compound	space group	case	functional	remark	result
hexagonal RuSc6Se2	P-62m	P = 12 GPa	v2-sregTM	-	density of states within about 0.2 eV of the Fermi energy 0.887 states/eV per atom
tetragonal W7Ta	P4/mmm	-	N12	-	density of states within about 0.2 eV of the Fermi energy 0.358 states/eV per atom
rhombohedral NiFeF6	R-3	-	mBEEF	-	density of states within about 0.2 eV of the Fermi energy 0.211 states/eV per atom; spin polarization P close to the Fermi level 100 %; largest local spin magnetic moment μ_spin 4.027 Bohr magnetons
tetragonal Rh2YP2	P4/nmm	-1% strain applied along the [001] axis	EV93	-	density of states within about 0.2 eV of the Fermi energy 0.522 states/eV per atom
hexagonal ordered Sn0.5Si0.5N	P-6m2	-	PBEsol+D3(BJ)+SOC	-	density of states within about 0.2 eV of the Fermi energy 0.518 states/eV per atom; mean Fermi speed 4.205 10⁵ m/s
Ta3Pd	Cmmm	at 4 GPa	rev-vdW-DF2	-	density of states within about 0.2 eV of the Fermi energy 0.943 states/eV per atom; mean Fermi speed 4.059 10⁵ m/s
Nb5V2	I4/mmm	-1.2% biaxial strain in the (001) plane	DFT-PBEsol	doubtful: the average over energy may be far from the value at the Fermi level itself, and can even change the other way	density of states within about 0.2 eV of the Fermi energy 1.477 states/eV per atom
tetragonal In5AgCu3	I-4m2	-	WC	-	density of states within about 0.2 eV of the Fermi energy 0.315 states/eV per atom
trigonal SnW2Te4Se2	P3m1	-	MS-PBEl	-	density of states within about 0.2 eV of the Fermi energy 0.147 states/eV per atom
tetragonal Ag3Nb	P4/nmm	-	DFT-r2SCAN	-	density of states within about 0.2 eV of the Fermi energy 0.476 states/eV per atom
tetragonal Cu2Y2Cd	P4/mbm	in the MgY2Cu2 lattice	DFT-r2SCAN	-	density of states within about 0.2 eV of the Fermi energy 0.885 states/eV per atom
1T-PdS2	P-3m1	-	DFT-r2SCAN	-	density of states within about 0.2 eV of the Fermi energy 0.277 states/eV per atom; mean Fermi speed 3.923 10⁵ m/s
tetragonal ordered PtIn0.75Ga0.25	I4/mmm	-	optPBE-vdW	-	density of states within about 0.2 eV of the Fermi energy 0.402 states/eV per atom
1T-HfTe2	P-3m1	-	LDA (VWN)	-	density of states within about 0.2 eV of the Fermi energy 0.287 states/eV per atom; mean Fermi speed 4.265 10⁵ m/s
tetragonal Al2PdRhFe2Ti2	P-4m2	-	DFT-HSE06	-	density of states within about 0.2 eV of the Fermi energy 0.162 states/eV per atom; spin polarization P close to the Fermi level 98.67 %; largest local spin magnetic moment μ_spin 1.588 Bohr magnetons
L12 AlPt3	-	-	vdW-DF3-opt2	-	density of states within about 0.2 eV of the Fermi energy 0.689 states/eV per atom; mean Fermi speed 3.877 10⁵ m/s
tetragonal SmAsSe	P4/nmm	biaxially strained by -1.2% in the (001) plane	DFT-PBEsol	-	density of states within about 0.2 eV of the Fermi energy 2.773 states/eV per atom; spin polarization P close to the Fermi level 88.88 %; largest local spin magnetic moment μ_spin 5.190 Bohr magnetons; total energy per atom referenced to zero strain 3.337 meV atom⁻¹; half-trace of the in-plane stress tensor (compression negative) -1.901 GPa
tetragonal CuThPO	P4/nmm	biaxially strained by -1% in the (110) plane	GAM	-	density of states within about 0.2 eV of the Fermi energy 0.064 states/eV per atom; total energy per atom referenced to zero strain 2.796 meV atom⁻¹; half-trace of the in-plane stress tensor (compression negative) -2.430 GPa
VHfTaS6	R3	on the lattice of VHfTaSe6	r²SCAN+D3(BJ)	-	density of states within about 0.2 eV of the Fermi energy 0.468 states/eV per atom; spin polarization P close to the Fermi level 100 %; largest local spin magnetic moment μ_spin 1.805 Bohr magnetons
rhombohedral Pt4GeSe5	R-3m	-	DFT (LDA)	doubtful	density of states within about 0.2 eV of the Fermi energy 0.447 states/eV per atom
orthorhombic Al2Ga3Zr3	Pmmm	biaxially strained by -0.75% in the (100) plane	r²SCAN-L	-	density of states within about 0.2 eV of the Fermi energy 0.485 states/eV per atom; total energy per atom referenced to zero strain 1.859 meV atom⁻¹; half-trace of the in-plane stress tensor (compression negative) -1.405 GPa
cubic Ag3NO4	P-43m	-	DFT-PBEsol	-	density of states within about 0.2 eV of the Fermi energy 0.109 states/eV per atom
tetragonal In5Zr4Zn	P4/mmm	in the MgZr4In5 lattice	DFT-HSE06	-	density of states within about 0.2 eV of the Fermi energy 0.453 states/eV per atom
cubic PbPd7	Fm-3m	P = 4 GPa	BEEF-vdW	-	density of states within about 0.2 eV of the Fermi energy 1.309 states/eV per atom
orthorhombic TaTiVGe3	Imm2	P = 10 GPa	DFT-r2SCAN	-	density of states within about 0.2 eV of the Fermi energy 0.685 states/eV per atom
D0a Ni3Ta	-	-	DFT-r2SCAN	-	density of states within about 0.2 eV of the Fermi energy 0.587 states/eV per atom
orthorhombic PtMoTiSi3	Amm2	-	DFT-r2SCAN	-	density of states within about 0.2 eV of the Fermi energy 0.504 states/eV per atom
Zr2AuAg	Pmma	-	MS-PBEl	-	density of states within about 0.2 eV of the Fermi energy 0.539 states/eV per atom
hexagonal Al3Zr2Hf2	P6/mmm	biaxially strained by +2% in the (0001) plane	DFT-PBEsol	-	density of states within about 0.2 eV of the Fermi energy 0.515 states/eV per atom; total energy per atom referenced to zero strain 10.76 meV atom⁻¹; half-trace of the in-plane stress tensor (compression negative) 4.603 GPa
PdNi3Ge2	P4mm	-	PBEsol+SOC	-	density of states within about 0.2 eV of the Fermi energy 0.210 states/eV per atom
tetragonal Sn3IrCe	I4mm	in the CeIrGe3 lattice	DFT-r2SCAN	-	density of states within about 0.2 eV of the Fermi energy 1.311 states/eV per atom; spin polarization P close to the Fermi level 70.97 %; largest local spin magnetic moment μ_spin 0.618 Bohr magnetons
orthorhombic Sn2Y	Cmcm	biaxially strained by -1.2% in the (001) plane	MVS	-	density of states within about 0.2 eV of the Fermi energy 0.371 states/eV per atom